[r2SCAN+U] FrPuF6 [R-3]: atomic volume = 20.1 Å³ per atom